tetragonal Zr-Ti-Zn compound Zr2TiZn in P42/mmc was studied in HSE06 hybrid DFT, where its calculated electronic band gap equals 0.00 eV.

Within HSE06 hybrid DFT, orthorhombic CsNaTiO3 (cesium sodium titanium oxide) in Cmcm is found to have a calculated electronic band gap of 5.24 eV.

Within HSE06 hybrid DFT, orthorhombic Ga3NAs2 in Pmm2 is found to have a calculated electronic band gap of 0.00 eV.

Within r2SCAN+D3(BJ), orthorhombic Mg2AlSi (magnesium aluminum silicide) in Amm2 is found to have a calculated electronic band gap of 0.00 eV.

Within r2SCAN meta-GGA, orthorhombic Cs5ClI4 in Immm is found to have a calculated electronic band gap of 4.46 eV.

Within DD-PBE0, orthorhombic Cd2Zn3S2Se3 in Imm2 is found to have a calculated electronic band gap of 2.04 eV.

hexagonal CdCu6Si (cadmium copper silicide) in P-6m2 was studied in TM, where its calculated electronic band gap equals 0.00 eV.

tetragonal YSc2In2N5 (yttrium scandium indium nitride) in I4/mmm was studied in RS-DDH, where its calculated electronic band gap equals 1.46 eV.

InAl2PAs2 in Immm (on the lattice of GaAl2PAs2) was studied in HSE06 hybrid DFT, where its calculated electronic band gap equals 0.00 eV.

monoclinic Ti3GeO8 in C2/m was studied in DD-r2SCANH, where its calculated electronic band gap equals 3.27 eV.

Within HSE06 hybrid DFT, GaAlO2 in R-3m (+2.4% uniaxial strain along [1-100], other dimensions held) (remark: doubtful) is found to have a calculated electronic band gap of 0.59 eV.

Within HSE06 hybrid DFT, orthorhombic K2Li2SnTe4 (potassium lithium tin telluride) in Fmm2 (+3.6% biaxial strain in the (001) plane, other dimensions held) is found to have a calculated electronic band gap of 1.86 eV.

Within WC, monoclinic Sr-Pt-Ga compound Sr2Pt2Ga in C2/m is found to have a calculated electronic band gap of 0.00 eV.

Within HSE06 hybrid DFT, tetragonal Ca-Ag-Ga compound CaAg3Ga in I4mm (on the lattice of BaAg3Ga) is found to have a calculated electronic band gap of 0.00 eV.

Within HSE06 hybrid DFT, hexagonal K2SeS in P63mc (+3% biaxial strain in the (0001) plane) is found to have a calculated electronic band gap of 2.23 eV.

tetragonal Ag-Au-Cd compound AgAu5Cd2 in I4/mmm was studied in HISS, where its calculated electronic band gap equals 0.00 eV.

Within HSE06 hybrid DFT, VSb2 in I4/mcm (-3% biaxial strain in the (110) plane) is found to have a calculated electronic band gap of 0.00 eV.

Within HSE06 hybrid DFT, BaSrSTe in R3m is found to have a calculated electronic band gap of 2.38 eV.

Within HSE06 hybrid DFT, cubic Mg-Y-Pt compound MgYPt4 in F-43m is found to have a calculated electronic band gap of 0.00 eV.

La2O2Te in I4/mmm was studied in DD-RSH-CAM (remark: doubtful: the k-points may have missed a band edge, or a crossing of bands), where its calculated electronic band gap equals 3.00 eV.

rhombohedral MgZn2In2O6 (magnesium zinc indium oxide) in R3m was studied in r2SCANh, where its calculated electronic band gap equals 1.96 eV.

Within rVV10, monoclinic BiAs2PS6 in Pm is found to have a calculated electronic band gap of 0.69 eV.

Within HSE06 hybrid DFT, MnCo2Al3 in Cmmm (remark: not the ground state) is found to have a calculated electronic band gap of 0.00 eV.

Within LDA (VWN), monoclinic Ca4P2IBr in P2/m is found to have a calculated electronic band gap of 1.49 eV.

monoclinic SnSi6C in Pm (-1.5% biaxial strain in the (100) plane) was studied in HSE06 hybrid DFT, where its calculated electronic band gap equals 0.00 eV.

monoclinic Rb2NaInI4 (rubidium sodium indium iodide) in P2/m (+0.75% biaxial strain in the (100) plane) was studied in HSE06 hybrid DFT, where its calculated electronic band gap equals 3.48 eV.

Within HSE06+D3, monoclinic RhAlI6 (rhodium aluminum iodide) in C2 is found to have a calculated electronic band gap of 2.25 eV.

Within HSE06 hybrid DFT, orthorhombic SnHf2SiO8 in Immm (on the lattice of SnGe2SiO8) is found to have a calculated electronic band gap of 4.29 eV.

tetragonal LiYSe2 (lithium yttrium selenide) in P4/mmm was studied in r2SCAN meta-GGA, where its calculated electronic band gap equals 0.55 eV.

monoclinic CsRbK2Au2P2 in Pm was studied in DD-PBE0, where its calculated electronic band gap equals 1.70 eV.

trigonal Ga2AlBSb4 in P3m1 (+1% biaxial strain in the (0001) plane) was studied in HSE06 hybrid DFT, where its calculated electronic band gap equals 0.00 eV.

orthorhombic Mg2PdO4 (magnesium palladium oxide) in Cmmm was studied in HSE12s, where its calculated electronic band gap equals 3.93 eV.